formula; symmetry; theory; energy spacing of the two uppermost valence bands [eV]
NaIn(SeO4)2; C2/m; DFT-r2SCAN; 0.27
KTlIn2Te4; I422; r²SCAN+rVV10; 0.16
Cs2KLiSe2; Ibam; r²SCAN+rVV10; 0.00
Ca2Nb2O7 (calcium pyroniobate); Cmc2_1; DFT-r2SCAN; 0.00
RbKCdPb; Ama2; DFT-r2SCAN; 0.37
GaTaF6; Fm-3m; DFT-r2SCAN; 2.57
Na2CaPbBr6; R3; r²SCAN+rVV10; 0.46
Na3Dy2(BO3)3; Amm2; DFT-r2SCAN; 0.15
WMo2Te4Se2; P-6m2; r²SCAN+rVV10; 0.03
Cs3Y2ScS6; C2/m; r²SCAN+rVV10; 0.00
NaPrCr2O8; I-4m2; DFT-r2SCAN; 0.03
LiAuF4 (lithium tetrafluoroaurate); C2/c; DFT-r2SCAN; 0.06
ErMoB4; Pbam; DFT-r2SCAN; 0.00
KCa2ReN4; Pmn2_1; DFT-r2SCAN; 0.00
Ca2VO4Cl; Pbcm; DFT-r2SCAN; 0.00
K2CaMgSb2; P-4m2; r²SCAN+rVV10; 0.00
KNbTeO6; Ima2; DFT-r2SCAN; 0.00
RbV2O6H; C2/c; DFT-r2SCAN; 0.00
RbNaGa2H8; R-3; DFT-r2SCAN; 0.03
RbPO2F2; Pnma; DFT-r2SCAN; 0.00
PbMg6O8; Fm-3m; DFT-r2SCAN; 0.00
Sr3N2 (strontium nitride); C2/m; DFT-r2SCAN; 0.05
YBiSn2O7; Imma; DFT-r2SCAN; 0.21
HfTa(PO4)3; R3c; DFT-r2SCAN; 0.00